1. K1 Pb2 Pd2 (C2/m, #12), (310) surface: r2SCAN work function Φ 3.57 eV
2. Co3 Ni7 (C2/m, #12), (310) surface: r2SCAN work function Φ 4.62 eV
3. Zr3Si (P42/n), (100) surface: r2SCAN work function Φ 3.49 eV
4. In4 La1 Ni1 (Cmcm, #63), (100) surface, spin-paired calculation: r²SCAN+rVV10 work function Φ 4.01 eV
5. bcc Fe (Im-3m, #229), (110) surface: r2SCAN work function Φ 4.87 eV [experimental value: work function = 5.05 eV (bcc, single crystal, (110) face)]
6. O1 Zr3 (Cmmm, #65), (021) surface: r2SCAN work function Φ 3.65 eV
7. La6 O12 Zr1 (R-3, #148), (21-31) surface: r2SCAN work function Φ 5.37 eV
8. Hg1 Tm2 (Pnma, #62), (112) surface: r²SCAN+rVV10 work function Φ 3.62 eV
9. Au3 Ca2 Ga2 (Cmcm, #63), (041) surface: PBEsol work function Φ 3.33 eV
10. Cu2 Si2 Y1 (P4/nmm, #129), (111) surface: r2SCAN work function Φ 4.03 eV
11. BaAg3Cd2 (P6/mmm), (21-30) surface: r2SCAN work function Φ 3.04 eV
12. Co2 N1 (Pnnm, #58), (121) surface: r2SCAN work function Φ 4.52 eV